Crystal	Symmetry	Case	Functional	Remark	Result
CuAl2AsSe2	F222	-	PBEsol	doubtful: it relaxed to a cell whose proportions differ from the given one's by over 8%	hole conductivity effective mass (directional harmonic mean) 0.304 m_0; modulus of rigidity (Hill average) 31.25 GPa; E_Hill 82.00 GPa; elastic stiffness c11 125.0 GPa; elastic stiffness c12 35.91 GPa; elastic stiffness c13 58.36 GPa
Tl2O6BrCl	R3m	-	HSE06	-	hole conductivity effective mass (directional harmonic mean) 4.190 m_0; energy of mixing ΔE_mix (reference states: TlO3Cl and TlO3Br, both in space group R3m) 3.089 meV per atom
MgCd2ZnTe3S	Cm	-	r2SCAN	-	hole conductivity effective mass (directional harmonic mean) 0.315 m_0; energy of mixing ΔE_mix (reference states: MgCd2ZnTe4 and MgCd2ZnS4, both in space group P-42m) 31.55 meV per atom
WMo2S4Te2	Cm	-	SOGGA	-	hole conductivity effective mass (directional harmonic mean) 1.095 m_0
Mg3ZnGa2P2N8	P1	-	HSE06	-	hole conductivity effective mass (directional harmonic mean) 1.291 m_0; modulus of rigidity (Hill average) 97.15 GPa; E_Hill 246.9 GPa; energy of mixing ΔE_mix (reference states: Mg2GaPN4 and Zn2GaPN4, both in space group Pmn21) -2.107 meV per atom; Poisson's ratio (Hill) 0.271; longitudinal wave velocity of the polycrystalline aggregate 8.460 km/s
RbHgBiBr6	P312	-	r2SCAN	doubtful	hole conductivity effective mass (directional harmonic mean) 7.439 m_0
Hg2MgBe2Se3Te2	Cm	-	mTASK	-	hole conductivity effective mass (directional harmonic mean) 0.488 m_0; median optical transition energy 6.234 eV
Ga2SiS	I-42d	-	BEEF-vdW	doubtful	hole conductivity effective mass (directional harmonic mean) 0.363 m_0
LaH2Cl	R-3m	two-dimensional crystal, 1-layer	r2SCAN+D4	-	hole conductivity effective mass (directional harmonic mean) 0.345 m_0
CsK2Br3	P-3m1	-	EV93	-	hole conductivity effective mass (directional harmonic mean) 1.796 m_0
CsRb2I3Br6	C2/m	-	HSE06	doubtful	hole conductivity effective mass (directional harmonic mean) 1.507 m_0
HfSeH2	R-3m	sheet, 2 layers	PBEsol	-	hole conductivity effective mass (directional harmonic mean) 0.564 m_0
Sn2Ge3Se4Te	Cm	-	r2SCAN	doubtful	hole conductivity effective mass (directional harmonic mean) 0.350 m_0
Cu4Zn2Si2TeSe7	P1	-	PBEsol	doubtful: the gap is so narrow that the bands may be inverted	hole conductivity effective mass (directional harmonic mean) 0.198 m_0
RuAg2O2F4	C2/m	-	LDA	doubtful	hole conductivity effective mass (directional harmonic mean) 1.633 m_0
CaPb4S5	Immm	-	r2SCAN	-	hole conductivity effective mass (directional harmonic mean) 0.232 m_0